Q: What does DFT-r2SCAN give for the Pd3Si-terminated Fe2P-type Pd2Si(0001) / 7.4 Cl atoms per nm² / Pd3Si2-terminated Fe2P-type Pd2Si(0001) junction (listed from the bottom up, close-packed rows parallel, the two leads aligned) (remark: an idealized interface)?
A: The net Bader charge per area of the Cl is -4.2 e/nm².

Q: What does DFT-r2SCAN give for 6.9 Cl atoms per nm² between two hcp Ru(10-10) crystals (listed from the bottom up, close-packed rows parallel) (remark: an idealized interface)?
A: The net Bader charge per area of the Cl is -3.5 e/nm².

Q: What does DFT-r2SCAN give for the Mo-terminated A15 Mo3Si(001) / 7 Cl atoms per nm² / Mo2Si-terminated A15 Mo3Si(001) junction (listed from the bottom up, close-packed rows parallel) (remark: an idealized interface; a lower structure may exist)?
A: The net Bader charge per area of the Cl is -4.5 e/nm².

Task: estimate the DFT-r2SCAN result for the D022 Al3Ti(112) / 7.3 Cl atoms per nm² / D022 Al3Ti(112) junction (listed from the bottom up, close-packed rows parallel, the two leads aligned) (remark: an idealized interface).
Answer: net Bader charge per area of the Cl -5.6 e/nm²

Task: estimate the DFT-r2SCAN result for the fcc Cu(111) / 12 Cl atoms per nm² / fcc Cu(111) junction (listed from the bottom up, close-packed rows parallel, the two leads aligned) (remark: an idealized interface).
Answer: net Bader charge per area of the Cl -6.3 e/nm²